How well do first-principles methods describe ferroelectric LiTaO3 (R3c)?

Lattice constant a. Calculations give 5.144 Å with vdW-DF3-opt2, 5.139 Å with PBE+D3, 5.16 Å with optB88-vdW, 5.192 Å with PBE, 5.076 Å with LDA, 5.077 Å with HSE06+D3, 5.144 Å with PBEsol, 5.137 Å with r²SCAN, 5.239 Å with revPBE, 5.185 Å with BEEF-vdW, 5.137 Å with PBE0, 5.139 Å with HSE06, 5.174 Å with B3LYP and 5.116 Å with r²SCAN+rVV10. Measurements give 5.15 Å (hexagonal, single crystal).

Thermal expansion at 300 K. Calculations give 10.93 10⁻⁶/K with PET-OMAD-S (machine-learned potential), 11.3 10⁻⁶/K with r²SCAN and 11.04 10⁻⁶/K with PBEsol. Experiment gives 16.2 10⁻⁶/K (along a, 298 K, linear term of fit about 25 C, sample with Curie temperature 601 C).

Debye temperature. Calculations give 534 K with PBE0, 537 K with r²SCAN+rVV10, 531 K with r²SCAN, 501.7 K with PBE, 519 K with rev-vdW-DF2, 551 K with r²SCAN0, 533 K with HSE06, 519 K with PBEsol, 545 K with HSEsol, 537 K with r²SCAN+D3, 534 K with r²SCAN+D4, 446.1 K with CHGNet 0.3.0 (machine-learned potential), 513 K with AM05 and 533.8 K with LDA. Experiment gives 527.6 K (trigonal, 298 K, from elastic constants, Hill average of single-crystal elastic constants), 452 K (diffraction, tantalum-rich crystal, X-ray Debye-Waller factor) and 504 K (from elastic constants, tantalum-rich crystal).